DFT results

PBE predicts that a sheet of VNBr has a magnetization M of 0.33 Bohr magnetons per atom.